r2SCAN gives orthorhombic LiAlS2 (Pna2_1, #33) a me* along c of 0.49 mₑ, an electron effective mass along [010] of 1.1 mₑ and an effective mass of electrons along the crystallographic a axis of 3.8 mₑ.
r2SCAN predicts that rhombohedral Na4BiIn3O8 (R-3m, #166) has an ab-plane effective electron mass of 0.51 mₑ and a me* along c of 0.63 mₑ.
r²SCAN+rVV10 predicts that monoclinic Mg4NCl5 (C2/m, #12) has a CB effective mass me* at 3° from the a* direction of 0.41 mₑ and an electron effective mass perpendicular to that direction of 0.35 mₑ.
r2SCAN gives Ca7IrN6 (Ibam) an effective mass of electrons along the crystallographic a axis of 2.1 mₑ and an electron effective mass along [010] of 5.1 mₑ.
r²SCAN+rVV10 predicts that monoclinic Ca4Te3I2 (C2/m, #12) has an electron effective mass along [010] of 0.29 mₑ, an effective mass mn* for electrons 16° away from the a axis of 0.45 mₑ and an electron effective mass along a direction 16° from the reciprocal axis c* of 1.8 mₑ.
r2SCAN gives orthorhombic SrCoZr2N4 (Cmcm, #63) an effective mass of electrons along the crystallographic a axis of 0.55 mₑ, an electron effective mass along [010] of 2.7 mₑ and a me* along c of 5.0 mₑ.
r²SCAN+U gives rhombohedral ScGaCr2O6 (R3, #146) an ab-plane effective electron mass of 1.9 mₑ and a me* along c of 2.5 mₑ.
r²SCAN+rVV10 predicts that monoclinic Ca4Te3Br2 (C2/m, #12) has an electron effective mass along [010] of 0.28 mₑ, an effective mass mn* for electrons 7° away from the a axis of 0.60 mₑ and an electron effective mass along a direction 7° from the reciprocal axis c* of 4.5 mₑ.
r2SCAN predicts that Na2PtF6 (P42/mnm) has an ab-plane effective electron mass of 3.2 mₑ.
r2SCAN gives trigonal FrRbTeF6 (P3, #143) an ab-plane effective electron mass of 20 mₑ and a me* along c of 1.4 mₑ.
r²SCAN+rVV10 gives tetragonal Cs2ScBr5 (I4mm, #107) an ab-plane effective electron mass of 3.5 mₑ.
r²SCAN+rVV10 gives C6H2O2F4 (P21/c) a CB effective mass me* at 22° from the a* direction of 0.55 mₑ, an electron effective mass along [010] of 0.61 mₑ and an electron effective mass at 6° from [10−1] of 0.70 mₑ.
r2SCAN gives wurtzite-stannite Cu2MgSiSe4 a me* along c of 0.17 mₑ, an effective mass of electrons along the crystallographic a axis of 0.18 mₑ and an electron effective mass along [010] of 0.20 mₑ.
r2SCAN gives Ag2MgTiS4 (I-4) an ab-plane effective electron mass of 1.4 mₑ and a me* along c of 2.1 mₑ.
r²SCAN+rVV10 gives monoclinic K2NaIn3Cl6 (C2/m, #12) an electron effective mass along [010] of 0.76 mₑ, an effective electron mass along c* of 0.80 mₑ and an effective mass of electrons along the crystallographic a axis of 1.6 mₑ.
r2SCAN gives K2NaBrF2 (P4/mmm) an ab-plane effective electron mass of 0.44 mₑ and a me* along c of 0.49 mₑ.
r²SCAN+rVV10 predicts that orthorhombic Tl3NbSe2S2 (Fmm2, #42) has an electron effective mass along [010] of 0.95 mₑ, a me* along c of 1.3 mₑ and an effective mass of electrons along the crystallographic a axis of 1.8 mₑ.
r²SCAN+rVV10 predicts that rhombohedral HgTl2Te (R-3m, #166) has an ab-plane effective electron mass of 0.11 mₑ and a me* along c of 0.25 mₑ.
r2SCAN predicts that monoclinic BaTe3O7 (P2_1/c, #14) has an electron effective mass along [010] of 1.3 mₑ, an electron effective mass at 4° from the c axis of 3.7 mₑ and a CB effective mass me* at 4° from the a* direction of 9.2 mₑ.
r2SCAN predicts that orthorhombic LiTaO3 (Pnma, #62) has an electron effective mass along [010] of 0.55 mₑ, an effective mass of electrons along the crystallographic a axis of 0.80 mₑ and a me* along c of 0.87 mₑ.
r²SCAN+rVV10 predicts that monoclinic CsRbGeSe3 (C2/m, #12) has an electron effective mass at 17° from [101] of 0.92 mₑ, an electron effective mass along [010] of 0.99 mₑ and an electron effective mass at 4° from [10−1] of 2.5 mₑ.
r²SCAN+rVV10 predicts that monoclinic C12H14Cl2O4 (C2/c, #15) has a me* along c of 3.6 mₑ.
r²SCAN+rVV10 gives LiPbPaS4 (Imma) an electron effective mass along [010] of 3.2 mₑ and an effective mass of electrons along the crystallographic a axis of 10 mₑ.
r²SCAN+U gives monoclinic FeAuO3 (C2/m, #12) an electron effective mass along [010] of 0.49 mₑ, an electron effective mass at 35° from [101] of 1.5 mₑ and an electron effective mass at 22° from [10−1] of 7.2 mₑ.